crystal; system; theory; remark; Bader charge of Zn (ground state) [e]; Bader charge of Zn (with the core hole, counting its charge) [e]; range of the initial-state Zn 2p3/2 shifts over the like atoms (highest less lowest) [eV]
(0001)-oriented wurtzite-phase ZnO, surface-hydroxylated to 5.6 bridging OH groups/nm²; "surface Zn atom (bonded to 4 O; 1.3 Å below the adsorbate-free surface's top heavy atom; one of 2 alike) beside the adsorbed product of the step O-ZnEt* + N2O → O-Zn(OEt)* + N2 (earlier: ZnEt2 binds at O-H and loses Et as C2H6), adsorption density 0.92 nm⁻²"; r²SCAN on r²SCAN+rVV10 geometries; "the slab has an unscreened polarization field; the product may have lower forms"; 1.28; 1.82; 0.23